GaLaBaO4 [P2_12_12_1] was studied in DFT (r2SCAN) (remark: signs depend on the cell's orientation), where its r52 Pockels coefficient equals 0.91 pm/V, its r63 Pockels coefficient equals 0.90 pm/V and its r41 Pockels coefficient equals 0.65 pm/V. BiTa3(PO4)6 [R3] was studied in DFT (r2SCAN) (remark: signs depend on the cell's orientation), where its r33 Pockels coefficient equals 0.79 pm/V, its r11 Pockels coefficient equals 0.41 pm/V, its r13 Pockels coefficient equals -0.37 pm/V, its r41 Pockels coefficient equals 0.18 pm/V, its r51 Pockels coefficient equals 0.12 pm/V and its r22 Pockels coefficient equals -0.04 pm/V. Within DFT (r2SCAN), half-Heusler FeTaSb (remark: signs depend on the cell's orientation) is found to have a r41 Pockels coefficient of -1.77 pm/V. Within DFT (r2SCAN), Al6MgO10 [Cm] (remark: signs depend on the cell's orientation) is found to have a r42 Pockels coefficient of -0.01 pm/V, a r53 Pockels coefficient of -0.01 pm/V, a r62 Pockels coefficient of 0.00 pm/V and a r21 Pockels coefficient of 0.00 pm/V. ordered BeGeAs0.5P1.5 [C2] was studied in DFT (r2SCAN) (remark: signs depend on the cell's orientation), where its r12 Pockels coefficient equals -0.87 pm/V, its r61 Pockels coefficient equals -0.83 pm/V, its r41 Pockels coefficient equals 0.83 pm/V, its r43 Pockels coefficient equals 0.75 pm/V, its r52 Pockels coefficient equals 0.74 pm/V and its r32 Pockels coefficient equals 0.71 pm/V. ordered Cd0.5Zn0.5Se0.5S0.5 [R3m] was studied in DFT (r2SCAN) (remark: signs depend on the cell's orientation), where its r33 Pockels coefficient equals -4.47 pm/V, its r22 Pockels coefficient equals 1.94 pm/V, its r51 Pockels coefficient equals 0.75 pm/V and its r13 Pockels coefficient equals 0.42 pm/V. Within r²SCAN and r²SCAN+rVV10, HgAg2SiTeS3 [Cm] (remark: signs depend on the cell's orientation) is found to have a r21 Pockels coefficient of 2.14 pm/V, a r31 Pockels coefficient of -1.21 pm/V, a r62 Pockels coefficient of -0.71 pm/V and a r33 Pockels coefficient of -0.49 pm/V. Within r²SCAN and r²SCAN+rVV10, AlBiSe3 [Ama2] (remark: signs depend on the cell's orientation) is found to have a r42 Pockels coefficient of -2.94 pm/V, a r51 Pockels coefficient of 2.73 pm/V, a r23 Pockels coefficient of -2.65 pm/V, a r33 Pockels coefficient of -1.27 pm/V and a r13 Pockels coefficient of 0.81 pm/V. SrGeO3 [P212121] was studied in DFT (r2SCAN) (remark: signs depend on the cell's orientation), where its r63 Pockels coefficient equals 0.64 pm/V, its r52 Pockels coefficient equals 0.54 pm/V and its r41 Pockels coefficient equals 0.46 pm/V. 2H-SiC [P63mc] was studied in DFT (r2SCAN) (remark: signs depend on the cell's orientation), where its r33 Pockels coefficient equals 0.53 pm/V, its r51 Pockels coefficient equals 0.23 pm/V and its r13 Pockels coefficient equals 0.09 pm/V. Within r²SCAN and r²SCAN+rVV10, Ag2SiTe3 [Cmc2_1] (remark: signs depend on the cell's orientation) is found to have a r33 Pockels coefficient of -8.59 pm/V, a r51 Pockels coefficient of 5.11 pm/V, a r13 Pockels coefficient of 5.03 pm/V, a r23 Pockels coefficient of 4.66 pm/V and a r42 Pockels coefficient of 4.27 pm/V. Within DFT (r2SCAN), ordered LiTa0.25Nb0.75O3 [R3] (remark: signs depend on the cell's orientation) is found to have a r33 Pockels coefficient of 26.6 pm/V, a r51 Pockels coefficient of 16.1 pm/V, a r13 Pockels coefficient of 9.06 pm/V, a r22 Pockels coefficient of -4.78 pm/V, a r11 Pockels coefficient of 0.25 pm/V and a r41 Pockels coefficient of 0.00 pm/V. Within r²SCAN and r²SCAN+rVV10, In3ZrF7 [P1] (remark: signs depend on the cell's orientation) is found to have a r43 Pockels coefficient of -1.60 pm/V, a r33 Pockels coefficient of 0.89 pm/V, a r61 Pockels coefficient of -0.59 pm/V, a r12 Pockels coefficient of 0.50 pm/V, a r62 Pockels coefficient of -0.46 pm/V and a r41 Pockels coefficient of 0.27 pm/V. Se2S [P1] was studied in r²SCAN and r²SCAN+rVV10 (remark: signs depend on the cell's orientation), where its r53 Pockels coefficient equals -0.16 pm/V, its r32 Pockels coefficient equals -0.13 pm/V, its r41 Pockels coefficient equals 0.10 pm/V, its r52 Pockels coefficient equals -0.04 pm/V, its r43 Pockels coefficient equals -0.03 pm/V and its r61 Pockels coefficient equals -0.03 pm/V. Within r²SCAN and r²SCAN+rVV10, CdAg2SiTe2Se2 [C2] (remark: signs depend on the cell's orientation) is found to have a r43 Pockels coefficient of 5.28 pm/V, a r32 Pockels coefficient of 5.03 pm/V, a r22 Pockels coefficient of 3.52 pm/V, a r41 Pockels coefficient of 3.17 pm/V, a r52 Pockels coefficient of 3.01 pm/V and a r63 Pockels coefficient of 2.57 pm/V. SrInBF6 [P1] was studied in r²SCAN and r²SCAN+rVV10 (remark: signs depend on the cell's orientation), where its r11 Pockels coefficient equals -4.09 pm/V, its r12 Pockels coefficient equals -1.90 pm/V, its r61 Pockels coefficient equals 1.66 pm/V, its r23 Pockels coefficient equals -1.39 pm/V, its r31 Pockels coefficient equals -0.97 pm/V and its r13 Pockels coefficient equals -0.95 pm/V.